Calculated properties

Task: estimate the M06-HF result for neutral antisite sulfur on the tellurium sublattice (site 2 of 5) in MgCd₅STe₅ (P3m1) (simulation box of 36 atoms).
Answer: calculated widest gap near the Fermi level 6.270 eV and calculated gap between filled and empty levels 6.270 eV

Q: What does DD-r2SCANH give for a neutral gadolinium vacancy (site 2 of 2) in Gd₃AlO₆ (Cmc2₁) (simulation box of 40 atoms) (remark: doubtful)?
A: The calculated widest gap near the Fermi level is 4.503 eV, the calculated gap between filled and empty levels is 0.921 eV, the net spin moment of the cell is 74 μB and the largest spin moment on one atom is 6.956 μB.